Calculated properties

compound	case	method	remark	mean net Bader charge on the cations of cation layer 7 [e]	mean net Bader charge on the cations of cation layer 8 [e]
shorted FeCAP made of (001)-oriented Pca21 Hf0.5Zr0.5O2 and Al(111) electrodes	single-domain ordered-alloy slab with 8 cation planes, face-centered cubic aluminum strained to match it, abrupt contacts, P = 0 for cubic fluorite, planes indexed in the direction of P	r2SCAN+rVV10	not checked against measurements; the electrode is strained by up to 6.9%	2.67	2.30